DFT results

Formula & Symmetry & System & Method & Remark & Result \\
\hline
the reaction Al(CH3)2Cl* → Al(CH3)2* + Cl* on Cu(111) & - & - & rev-vdW-DF2 & this method missed its lab check & transition-state energy relative to the adsorbed reactant 0.28 eV; apparent activation energy relative to the gas-phase reactant -0.74 eV \\
H-Si(100) (2×1, singly terminated dimer atoms) relative to a-SiO2 at a surface OH coverage of 4.1 nm⁻² & - & initial uptake of tricarbonyl(trimethylenemethane)ruthenium after the inhibitor butylphosphonic acid (100 Pa; a full layer wherever it stays), under 10 Pa of precursor & transition-state theory on r2SCAN+rVV10 (no better than guessing on published processes) & this method missed its lab check on sticking probabilities; first steps on ideal surfaces, not a film's selectivity; one patch of a glass that a learned potential made; the reference surface relaxed to a lower form; the slab has a lower form; this approach missed its lab check on selectivity; uptake on H-terminated Si is rough; uptake on SiO2 may be too high & log10 uptake selectivity (rate on H-terminated Si over rate on SiO2) at 150 °C 2.5; log10 uptake selectivity (rate on H-terminated Si over rate on SiO2) at 250 °C 2.5; log10 uptake selectivity (rate on H-terminated Si over rate on SiO2) at 350 °C 2.0 \\
bare Ru(0001) & - & reaction Hf(NMe2)4 → C8H23HfN4* + H* (by C-H scission; Hf(NMe2)4 = tetrakis(dimethylamido)hafnium) at a full inhibitor layer of methanethiol (bound by MeSH → CH3S* + ½ H2; 6.3 per nm²), less one molecule per cell,, 1.57 nm² cell & optB88-vdW//r2SCAN+rVV10 & not checked against measurements; the inhibitors move aside, over an unknown barrier & apparent activation energy relative to the separated reactants 0.10 eV; transition-state energy relative to the adsorbed state 0.64 eV; inhibitor-induced shift in transition-state energy (inhibited minus uninhibited surface, each at its best site) 2.82 eV; reaction energy with the products still adsorbed, referenced to the separated reactants -0.26 eV \\
LiF bulk phase & Fm-3m & etch reaction LiF(s) + CO(g) → LiF(CO)(g) & HSE06-D3(BJ)//r2SCAN+rVV10 & only r2SCAN+rVV10 has a lab check's verdict & overall reaction energy per removed atom 2.78 eV \\
NH2/NH-terminated a-Si3N4 (4.3 NH2 nm⁻², 4.3 NH nm⁻²) & - & Hf atom (in Br3Hf; bonded to 3 Br, and to 2 N of the surface) of reacted HfBr4 (split into Br3Hf (on N) and Br (on Si)), areal coverage of 0.86 per square nanometer & HSE06 ΔSCF on r2SCAN+rVV10 geometries & not checked against measurements; one small patch, and a learned potential made the glass; the surface is metastable, as it has a lower form; other products may be lower; less sure, as electrons probably drifted into a level that the hole pulls down; less sure for a transition metal in a compound & ΔE_B(Hf 4f7/2) relative to Hf bound to 4 Br in HfBr4(g) -2.86 eV \\
the gas-phase reaction In(nPr)3 → InH(nPr)2 + propene & - & - & transition-state theory on CCSD(T)//PBE0-D3(BJ) & not checked against measurements & base-10 logarithm of the high-pressure limiting rate constant (in s⁻¹) at 200 °C -2.3; base-10 logarithm of the high-pressure limiting rate constant (in s⁻¹) at 300 °C 0.5; base-10 logarithm of the high-pressure limiting rate constant (in s⁻¹) at 400 °C 2.6 \\
bare rutile TiO2(110) & - & ordered monolayer of the phosphonic acid C8H19O3P (R-PO(OH)2 → RPO3H* + H*, R = octyl, H* on a surface anion), 3.49 molecules per nm², 2 per cell & rev-vdW-DF2 & sensitive to the slab's thickness; protons moved, so the layer isn't quite the equation's product & number of gauche defects in the chains 0 per cell; average number of molecule–surface bonds 1.5 per molecule; average O–Ti bond length (molecule–surface) 2.08 Å \\
Si(100)(2×1)-H, one H atop each dimer atom & - & etch step (*Si)2(*SiH)SiF + HF(g) → (*Si)2SiF2 + *SiH2 (HF breaking the Si-Si dimer bond), in-plane supercell area: 1.18 nm2 & HSE06-D3(BJ)//r2SCAN+rVV10 & r2SCAN+rVV10 missed its lab check on barriers & intrinsic barrier from the adsorbed state 1.55 eV; E_TS relative to the separated reactants 1.22 eV; reverse barrier 2.60 eV \\
clean Si(001)-2×1 with one Ge atom at the nearest top-layer site of the same type, not bonded to the site & - & reaction GeH4(g) → GeH3* + H* (dissociative adsorption) at the two atoms of one dimer (bare Si and bare Si), 2.36 nm² simulation cell & transition-state theory on r2SCAN+rVV10 & this method missed its lab check on barriers & base-10 logarithm of the rate constant (s⁻¹) at 800 °C, with the adsorbed state as the initial state 10.5; base-10 logarithm of the rate constant (s⁻¹) at 1000 °C, with the adsorbed state as the initial state 10.8 \\
a (111) superlattice of perovskite SrTiO3 and CaTiO3 & - & 1 and 1 cation planes in turn, stress-free, space group Pmn21, pseudocubic axes a ≤ b ≤ c & DFT (LDA) & not checked against measurements; the cell is polar, so this may be a frozen ferroelectric's response; omits the quantum motion that keeps real SrTiO3 non-polar & ionic polarization P_ion (nominal charges) 6.4 μC cm⁻² \\
Si nitride Si-N bond cleavage by F⁻ (Si(OH)3-NH2 cluster, water as solvent) & - & 2 extra explicit H2O, [etchant] = 1 M, associative pathway & ωB97M-V/SMD//B3LYP-D4 & this method missed its lab check; in ωB97M-V/SMD it lies below a neighboring minimum, so is no barrier from that side & ΔG‡ for H transfer via TS3 measured from the separated reactants at 25 °C 18.7 kJ/mol \\
electron-impact cracking of SbF2Cl gas to SbFCl⁺ + F + 2e⁻ & - & - & ωB97M-V//ωB97X-D3(BJ) & not checked against measurements & 0 K thermochemical threshold energy 13.23 eV \\
the gas-phase dissociative electron attachment e⁻ + C2HCl3 → CCl2CCl⁻ + H & - & parent molecule: trichloroethylene & CCSD(T)//ωB97X-D3(BJ) & not checked against measurements & 0 K thermochemical threshold energy 2.08 eV \\
phosphosilicate glass (PSG) with P:Si = 1:8 (Si32P4O74 model) & - & reaction P-O + HF → P-F + H-O of one molecule with one P-O bond, at one 1.59 Å bond picked for a low product, with the attacked P bonded to 4 O, and the leaving O to 2 P at an angle of 132° to the bond, in the product & r2SCAN+rVV10 & the glass is a bond-switching model & interatomic distance from the attacked P center to the leaving-group O 3.82 Å; interatomic distance from the attacked P center to the F of the reacting molecule 1.55 Å; distance of the transferred hydrogen atom from the molecule's fluorine atom 3.36 Å; distance of the transferred hydrogen atom from the leaving oxygen atom 1.01 Å \\
silicon dangling bond with back bonds to two oxygen atoms and one silicon atom near the interface of SiO2 with Si0.75Ge0.25(110) strained to match the silicon lattice & - & 1.4 Å into the amorphous SiO2 from interface 1, total charge +1, reaction: Si-H + H on an anion → bare Si + H2 & HSE06 + transition-state theory with a kT/h prefactor & one path at one site in one model; this method missed its lab check & common logarithm of the forward rate coefficient in s⁻¹, with zero-point correction, at 125 °C 9.2; common logarithm of the forward rate coefficient in s⁻¹, with zero-point correction, at 400 °C 11.0; log10 of the reverse-reaction rate per second with zero-point vibrational energy correction, 125 °C 9.0; log10 of the reverse-reaction rate per second with zero-point vibrational energy correction, 400 °C 10.8 \\
cubic C & #227 & B_{i} center, q = -1, without phonon-carrier scattering & r2SCAN + T-matrix and Boltzmann transport & this method missed its lab check on dopants that give free carriers & threshold defect concentration (10% decrease in lattice thermal conductivity κ_lat, 300 K) 2.4e+18 cm^-3; threshold defect concentration (50% decrease in lattice thermal conductivity κ_lat, 300 K) 3.6e+19 cm^-3 \\